{"compound": "B₂Mn₂W", "space_group": "Amm2, #38", "method": "r2SCAN", "magnetic moment per atom [μB per atom]": 0.00}